Simulation summary

| formula | space group | theory | result |
|---|---|---|---|
| orthorhombic Sc2Hf2GeSi2Se | #63 | r2SCAN | E_f -1.09 eV atom⁻¹ |
| orthorhombic ScTiN(310) | #65 | r2SCAN | surface energy σ 1.91 J m-2 |